| compound | symmetry | case | functional | strain component in the direction normal to (001) [%] |
|---|---|---|---|---|
| GaAl4N2P3 | I-4m2, tetragonal | (001)-plane biaxial strain: +0.8% | r2SCAN meta-GGA | -0.967 |
| In4As2PSb | I-4, tetragonal | (001)-plane biaxial strain: +1% | r2SCAN meta-GGA | -1.091 |
| InAl2N3 | I-4m2, tetragonal | (001)-plane biaxial strain: +0.5% | r2SCAN meta-GGA | -0.603 |
| Cs2O8IBr | I-4m2, tetragonal | (001)-plane biaxial strain: +1% | r2SCAN meta-GGA | -0.692 |